HSE gives Cs4K4Te3Se in I4mm, tetragonal a mixing energy relative to CsKSe and CsKTe in the P4/nmm structure of 5.494 meV per atom.